DFT results

Q: What does HISS give for a near-interface V_Ge at SiO<sub>2</sub>/relaxed Si<sub>0.25</sub>Ge<sub>0.75</sub>(001) (6.1 Å into the Si0.25Ge0.75 from interface 2, at a site bonded to 3 Ge + 1 Si) (remark: one site in one model; not converged with the cell's size; the same calculation in HSE06 missed its lab check)?
A: The U_eff (q = 0) is 0.16 eV.